DFT results

HSEsol predicts that a (11-20)-oriented film of GaInNAs (thickness t ≈ 7 Å (ordered-cell indices), Sb substitution at the outermost As sites) has a calculated smallest direct gap of 0.553 eV.
HSE06@PBE predicts that Li2TaNbO6 (Amm2) has a calculated smallest direct gap of 5.461 eV.